First-principles data

Lu7Bi8AlO32(10-1) (C2, no. 5) / r2SCAN / specific surface energy: 1.1 J m-2